Simulation summary

Q: What does r2SCAN give for ZnB2O4 in No. 15 (calculated at 300 K)?
A: The lattice thermal conductivity κL of an individual 100 nm crystallite along the a axis is 5.0 W m-1 K-1, the b-axis κph within one 100 nm crystallite is 6.7 W m-1 K-1 and the phonon thermal conductivity in the c direction inside one 100 nm grain is 11 W m-1 K-1.

Task: estimate the r2SCAN result for Pd9Si2 in No. 62.
Answer: r.m.s. amplitude of vibration of palladium parallel to the a axis at 298 K 0.083 Å, u_rms(Pd) along b at 298 K 0.084 Å, rms thermal displacement of Pd atoms parallel to c at 298 K 0.084 Å, r.m.s. amplitude of vibration of silicon parallel to the a axis at 298 K 0.101 Å, u_rms(Si) along b at 298 K 0.102 Å and rms thermal displacement of Si atoms parallel to c at 298 K 0.075 Å